Calculated properties

amorphous Ga-Zn mixed oxide with a molar Ga-to-Zn ratio of 5:1, O atom (bonded to 3 Ga; to 2 Ga and 1 Zn without the defect; 3.95 Å from the defect) at interstitial H (charge +1; as a hydroxyl; nearest metals Ga at 2.5 Å, Ga at 2.6 Å, Ga at 2.6 Å, Ga at 2.7 Å and Ga at 3.3 Å) by HSE06 on r2SCAN geometries (remark: such values missed their lab check; a learned potential made the glass; includes a lasting rearrangement of the glass) => ¹⁷O NMR quadrupolar coupling parameter C_Q 5.36 MHz
amorphous In-Ga oxide (In:Ga = 1:2), O atom (bonded to 3 In and 1 Ga; 3.05 Å from the defect) at interstitial H (charge +1; as a hydroxyl; nearest metals In at 2.5 Å, In at 2.5 Å, In at 2.7 Å, Ga at 2.7 Å and Ga at 2.7 Å) by HSE06 on r2SCAN geometries (remark: such values missed their lab check; a learned potential made the glass) => ¹⁷O NMR quadrupolar coupling parameter C_Q -2.42 MHz